Within r²SCAN+rVV10, SOCl₂ adsorbed on the hydroxylated anatase TiO₂ (001) surface (4.7 terminal OH nm⁻²) (molecular adsorption, coverage 0.78 nm⁻²) (remark: not checked against measurements; the real surface's reconstruction is left out) is found to have an adsorbate binding energy Eb (more negative = stronger binding) of -0.57 eV. CH2CCHCCH adsorbed on Mo(110) was studied in r²SCAN+rVV10//rev-vdW-DF2 (remark: the same calculation in rev-vdW-DF2 missed its lab check), where its adsorption energy ΔE_ads (exothermic negative) equals -6.51 eV and its reaction energy of formation from gaseous CH₄ and gaseous H₂ equals 3.83 eV.